isolated Rh adatom at the A-type step (square microfacet) of Cu(111) by transition-state theory on PBEsol with r2SCAN+rVV10's prefactor (remark: the same calculation in r2SCAN+rVV10 missed its lab check on barriers; the adatom is metastable, as it's lower once it enters or rearranges the surface) → rate per path of hopping on the terrace (25 °C) 4.9e+10 s⁻¹, rate per path of hopping on the terrace (100 °C) 1e+11 s⁻¹
a single Rh adatom at an A step (with a square microfacet), with Ni in every second site of its edge, of Rh(111) by transition-state theory on r2SCAN+rVV10 with PBEsol's prefactor (remark: this method missed its lab check on barriers; the slab's magnetism may be an artefact; the added element's arrangement is assumed) → rate per path of hopping on the terrace (25 °C) 4.8e+09 s⁻¹, rate per path of hopping on the terrace (100 °C) 1.7e+10 s⁻¹, rate per path of hopping on the terrace (250 °C) 7e+10 s⁻¹
single Ir adatom at a B-type step on Ir(111) with Ta in every other edge site by transition-state theory on PBEsol with r2SCAN+rVV10's prefactor (remark: the same calculation in r2SCAN+rVV10 missed its lab check on barriers; the added element's arrangement is assumed) → rate per path of hopping on the terrace (25 °C) 32000 s⁻¹, rate per path of hopping on the terrace (100 °C) 1.2e+06 s⁻¹, rate per path of hopping on the terrace (250 °C) 8e+07 s⁻¹, rate per path of hopping on the terrace (400 °C) 8.1e+08 s⁻¹